{"compound": "La3Fe2Sn4", "space_group": "C2/m", "method": "r2SCAN", "calculated energy gap [eV]": 0.00}
{"compound": "Rb2Pb2Te2S", "space_group": "C2/m", "method": "HSE06", "calculated energy gap [eV]": 1.49}
{"compound": "C14H17NO2", "space_group": "P2_1", "method": "HSE06", "calculated energy gap [eV]": 5.55}
{"compound": "Os2Si3", "space_group": "Pbcn", "method": "HSE06", "calculated energy gap [eV]": 1.43, "measured": "band gap = 2.3 eV (Ru2Si3 type, orthorhombic, 300 K, direct)"}
{"compound": "CuZnRuO4", "space_group": "Imma", "method": "HSE06", "calculated energy gap [eV]": 1.07}
{"compound": "BaSr2IrO6", "space_group": "P2_1/c", "method": "HSE06", "calculated energy gap [eV]": 2.23}
{"compound": "CsInHfF6", "space_group": "P312", "method": "HSE06", "calculated energy gap [eV]": 4.87}
{"compound": "ordered Hg0.2Cd0.8F2", "space_group": "R-3m", "method": "r2SCAN", "calculated energy gap [eV]": 2.68}